Simulation summary

Formula, Symmetry, Method, Result
YIrZn11, C2/m, DFT-r2SCAN, nearest-neighbour bond length d(Ir–Zn) 2.54 Å; distance between nearest zinc atoms 2.54 Å; nearest-neighbour bond length d(Y–Zn) 3.11 Å
RbPbZnBr5, C2/c, r2SCAN+rVV10, average net Bader charge per Rb atom 0.86 e; average net Bader charge per Pb atom 1.21 e; average net Bader charge per Zn atom 1.04 e; average net Bader charge per Br atom -0.62 e